Within rev-vdW-DF2, TiMoS₂Te₂ (P-6m2, no. 187) is found to have a bulk elastic modulus of 46 GPa.
In3Al2AsSb4 (Imm2) was studied in r²SCAN, where its ρ equals 5.082 g cm⁻³, its mean nearest-neighbour distance equals 2.708 Å, its cell length a equals 4.450 Å, its b equals 4.468 Å, its unit-cell edge length c equals 31.56 Å and its average nearest-neighbor distance at the 4-coordinate Al site equals 2.656 Å.